DFT results

Cs5F4Cl (space group C2/m), neutral F vacancy (site 1 of 2), 30-atom cell, from the pure elements by GGA-PBEsol => defect formation enthalpy ΔHf 5.83 eV